Simulation summary

| formula | space group | system | theory | result |
|---|---|---|---|---|
| TeCl3 | Cm, No. 8 | at 4 GPa | DSH | calculated band gap 4.35 eV |
| Mg3Sc3Pt2 | P-62m, No. 189 | - | r²SCAN+rVV10 | formation energy -0.72 eV/atom |
| LaScSbTe | R3m | - | r2SCAN | calculated band gap 0.00 eV |
| W3TiV2C6 | P3m1, No. 156 | - | PBEsol | bulk elastic modulus 344 GPa |